Computed values

monoclinic ordered Ta2.5Nb2.5W (space group C2/m, #12) | r²SCAN | bulk modulus 207 GPa
thorium brannerite (ThTi2O6) | r2SCAN+U | bulk modulus 161 GPa